Computed values

crystal  symmetry  case  method  remark  result
W(110) (clean surface)  -  trichloro(cyclopentadienyl)hafnium adsorbed on a full inhibitor layer of bis(dimethylamino)dimethylsilane (bound by SiMe2(NMe2)2 → SiC4H12N* + C2H6N*; 1.3 per nm²), less one molecule per cell,, 1.48 nm² cell  r2SCAN+rVV10  not checked against measurements; the inhibitors move aside, over an unknown barrier  E_ads of the molecule (negative = bound) -2.34 eV
amorphous In-Ga-Zn oxide (In:Ga:Zn = 10:1:1)  -  defect-free  HSE06 ΔSCF on r2SCAN geometries  such values missed their lab check; a learned potential made the glass  change in the mean binding-energy difference O 1s less In 3d (relative to crystalline In2O3, highest of 4 quenched samples) -0.06 eV; run-to-run scatter (1σ, 4 melt-quench runs) of the change in average ΔE_B(O 1s − In 3d) 0.06 eV; change in the mean binding-energy difference O 1s less Zn 2p (relative to crystalline ZnO, mean over 4 quenched samples) -0.48 eV; change in the mean binding-energy difference O 1s less Zn 2p (relative to crystalline ZnO, lowest of 4 quenched samples) -0.58 eV; change in the mean binding-energy difference O 1s less Zn 2p (relative to crystalline ZnO, highest of 4 quenched samples) -0.29 eV; run-to-run scatter (1σ, 4 melt-quench runs) of the change in average ΔE_B(O 1s − Zn 2p) 0.13 eV
the gas-phase ion-pair formation e⁻ + GaBr2 → GaBr⁺ + Br⁻ + e⁻  -  -  r2SCAN-D4//ωB97X-D3(BJ)  not checked against measurements  reaction threshold energy from thermochemistry at 0 K 8.02 eV
gas-phase dissociative ionization e⁻ + tBu-dad → (CH3)3CNCHCHNC(CH2)(CH3)2⁺ (rearranged) + H + 2 e⁻  -  parent molecule: 1,4-di-tert-butyl-1,4-diazabutadiene  ωB97M-V//ωB97X-D3(BJ)  -  reaction threshold energy from thermochemistry at 0 K 8.81 eV
CoAl  Pm-3m  Cl at a vacancy trap on the Al sublattice, Cl next to 8 Co and 1 Al  RPBE on rescaled r2SCAN geometries  not checked against measurements; run without spin, though r2SCAN would give the crystal moments; the small cell strains the interstitial, raising its energy  ZPE-uncorrected E_bind(Cl_i–vacancy) with attraction taken as positive 4.80 eV; E_b(Cl–vacancy) for interstitial Cl (positive = bound, incl. r²SCAN ZPE) 4.83 eV
reaction [La(H2O)9]³⁺ + H3SiO4⁻ ⇌ [La(H3SiO4)(H2O)7]²⁺ + 2 H2O in aqueous solution  -  ligand, in any protonation state: silicate  r2SCAN-D4/SMD//B3LYP-D4 with no outer waters  the same calculation in ωB97M-V/SMD missed its lab check; the method's mean absolute error on like measurements is 8.8 log units  log K for binding at 25 °C 9.0
hydrogenated silicon nitride glass (SiN:H, H atomic fraction 20%) represented by Si44N62H26  -  one HF molecule, at one cell's bottleneck, in a ring of 8 Si and 8 N atoms, centred 1.42 Å from the nearest atom of the undisturbed glass, closest contact H to N 1.31 Å  r2SCAN+rVV10  the glass is a bond-switching model; for the intact gas, which may also react with the glass; one of the path's saddles is unconfirmed, so the barrier may be too low  length of the activated jump 3.8 Å; maximum net displacement of a glass atom in the jump over the barrier 0.8 Å; single-hop migration barrier from the shallower site (coarser settings) 0.47 eV; migration energy E_m for that individual jump from its deeper side, computed with coarser settings 0.51 eV
Al  Fm-3m  B–vacancy complex  PBEsol on rescaled r2SCAN geometries  not checked against measurements  log₁₀ c_v for 50% B trapping at 100 °C (c_v in vacancies per host atom) -2.3; log₁₀ c_v for 50% B trapping at 400 °C (c_v in vacancies per host atom) -1.7; log₁₀ c_v for 50% B trapping at 800 °C (c_v in vacancies per host atom) -1.4
fluorinated monoclinic ZrO2(-111), with 18.0 F per nm²  -  reaction ZrCl3* + F* → Zr vacancy + ZrFCl3(g) at a top Zr atom (originally bonded to already come out onto the surface, 6.4 Å from its site, and has 6 F), in a rebuilt form of the surface, 1.33 nm² cell  r2SCAN+rVV10  not checked against measurements; the surface has many rebuilt forms, and lower ones may exist; the surface is metastable, as it has a lower form  desorption energy (E_des) of the etch product 2.39 eV
aqueous-phase hydrolysis of the In-P linkage by water in the InCl2(H2O)-PH2 cluster representing InP  -  3 further explicit waters, in pure water, hydrolysis  B3LYP-D4/C-PCM  this method missed its lab check; the metal has fewer neighbors than in many solids, so may react far more easily than its film; the metal may hold too few waters; ωB97M-V's barriers on metals are below measured ones  increase in Gibbs energy at 25 °C across the pair of points setting the barrier in ωB97M-V 67.6 kJ mol⁻¹
the aqueous cleavage of the P-O bond of PO(OH)2-OSi(OH)3 (a cluster model of phosphosilicate glass) by OH⁻  -  3 further explicit waters, etchant at 1 mol/L, an alternative to the lowest path found, dissociative path  ωB97M-V/C-PCM//B3LYP-D4  this method missed its lab check; rough, as a constrained structure stands in for a saddle  Gibbs free energy barrier at 25 °C (largest rise from the reactants or any preceding minimum) 138.0 kJ mol⁻¹
dissociation of adsorbed MoCl5 into adsorbed MoCl4 and Cl on NH-precovered Mo(110) (5.3 NH per nm²)  -  1.12 nm² cell  harmonic transition-state theory on optB88-vdW//rev-vdW-DF2  the same calculation in rev-vdW-DF2 missed its lab check on clean surfaces' barriers; the layer rearranges into a higher form than its reference, and a lower one may exist; an adsorbed state may be short-lived; it may split as it lands; may be too fast, as any rise to the separated fragments isn't counted; further bonds break past the saddle  log10(k_1/s⁻¹), forward step, T = 200 °C 11.4; log10(k_1/s⁻¹), forward step, T = 300 °C 11.6; log10(k_1/s⁻¹), forward step, T = 400 °C 11.8
Co(0001) (clean surface)  -  reaction CoCp2 → C10H9Co* + H* (by C-H scission; CoCp2 = bis(cyclopentadienyl)cobalt) at a full inhibitor layer of bis(dimethylamino)dimethylsilane (bound by SiMe2(NMe2)2 → SiC6H17N2* + ½ H2; 0.7 per nm²), 1.47 nm² cell, gas at 10 Pa  transition-state theory on r2SCAN+rVV10  not checked against measurements; assumes that the H is carried off; its electronic state is in doubt; with estimated vibrations  log10 of the site-normalized net reaction rate in s⁻¹ at 150 °C, with competing channels neglected 4.3; log10 of the site-normalized net reaction rate in s⁻¹ at 250 °C, with competing channels neglected 4.2; log10 of the site-normalized net reaction rate in s⁻¹ at 350 °C, with competing channels neglected 4.2
Zn/Zr co-substituted AlN in the layered hexagonal phase, kept flat, with cation-site fractions of 8.33% and 8.33%, respectively  -  stress-free, one quasi-random Al40Zn4Zr4N48 cell  DFT-PBEsol  not checked against measurements  total energy relative to the wurtzite structure 155.0 meV per formula unit
dissociation of adsorbed CHC into C2* and H* on Si-terminated NbSi2(10-12)  -  -  RPBE//rev-vdW-DF2  not checked against measurements  energy of reaction with all species adsorbed separately 0.78 eV
gas-phase dissociative electron attachment e⁻ + SiH3(NEt2) → SiH2(NEt2)⁻ + H  -  -  PBE0-D3(BJ)//ωB97X-D3(BJ)  not checked against measurements  reaction threshold energy from thermochemistry at 0 K 2.56 eV
the gas-phase dissociative ionization e⁻ + Ru(chd)(CO)2 → Ru(chd)(CO) + CO⁺ + 2 e⁻  -  chd: 1,3-cyclohexadiene  B2GP-PLYP-D3(BJ)//ωB97X-D3(BJ)  not checked against measurements  reaction threshold energy from thermochemistry at 0 K 16.06 eV
a-In–Ga–Zn–O with cation ratio In:Ga:Zn = 1:4:1  -  O atom (bonded to 3 Ga; 2.98 Å from the defect) at an O vacancy (charge 0; the missing O was bonded to 1 In and 2 Ga; nearest metals In at 1.1 Å, Ga at 1.5 Å, Ga at 3.2 Å, Ga at 3.3 Å and Ga at 3.4 Å)  DFT (r2SCAN)  not checked against measurements; a learned potential made the glass; includes a lasting rearrangement of the glass; with the core hole its sign may differ  O 1s binding energy shift in the initial-state approximation, relative to the O mean in the pristine film 0.51 eV; defect-induced initial-state shift in the O 1s binding energy of the same atom -0.43 eV
bare Ru(0001)  -  reaction Ru(tmm)(CO)3 → Ru(tmm)(CO)3* (between the inhibitors; Ru(tmm)(CO)3 = tricarbonyl(trimethylenemethane)ruthenium) at a full inhibitor layer of thiophene (bound by thiophene → C4H4S*; 2.5 per nm²), less one molecule per cell,, 1.57 nm² cell  optB88-vdW//r2SCAN+rVV10  not checked against measurements  reaction energy to the adsorbed products, relative to the separated reactants -1.33 eV
electron-impact dissociative attachment of CrS2 gas forming CrS and S⁻  -  -  r2SCAN-D4//ωB97X-D3(BJ)  not checked against measurements  reaction threshold energy from thermochemistry at 0 K 1.63 eV
α-cristobalite SiO2(101) slab with single (Q3) silanols at a coverage of 4.9 nm⁻²  -  surface O atom (bonded to H and Si, and to Mg of the adsorbate; level with the adsorbate-free surface's top heavy atom) beside the adsorbed product of the step O-H* + MgCp2 → O-Mg(C5H5)* + CpH, coverage 0.61 per nm²  r2SCAN+rVV10  the product may have lower forms  d(O–H) 0.96 Å; d(O–Si) 1.67 Å; O(surface)-Mg(adsorbate) bond distance 2.09 Å
polar orthorhombic (Pca21) Hf0.5Zr0.5O2 with Ce on 6.25% of the cation sites  -  stress-free, one quasi-random Hf15Zr15Ce2O64 cell, lowest unconstrained path found for polarization reversal in 32 formula units  HSE06 on r2SCAN+rVV10 geometries  not checked against measurements; its saddle is one of uniform reversal  energy barrier to polarisation reversal, ΔE_b 47.3 meV per formula unit
reaction OsOF3(g) + e⁻ → OsF3⁻(g) + O(g)  -  -  r2SCAN-D4//ωB97X-D3(BJ)  not checked against measurements  reaction threshold energy from thermochemistry at 0 K 3.34 eV
gaseous ZnEt2(NCMe)  -  name: (acetonitrile)diethylzinc  ωB97X-D3(BJ)  -  net Hirshfeld charge on the Zn atom 0.43 e; charge per ethyl group (Hirshfeld) -0.29 e; Hirshfeld charge on the acetonitrile ligand 0.14 e